half-monolayer (2×1) phase of O in triply coordinated sites on Mo(110), surface Mo atom (bonded to O and 10 Mo, and to 2 C of the adsorbate; 1.0 Å below the adsorbate-free surface's top heavy atom) beside intact adsorbed tricarbonyl(1,3-cyclohexadiene)ruthenium, coverage 0.89 per nm² / r2SCAN+rVV10 (remark: a bond of the surface opens) / molybdenum–oxygen bond length: 2.11 angstrom / minimum bond distance r_min(Mo–Mo): 2.60 angstrom / maximum Mo–Mo bond length: 3.30 angstrom / min. Mo-C bond length (C in adsorbate): 2.18 angstrom / maximum bond length r_max(Mo–C_ads): 2.46 angstrom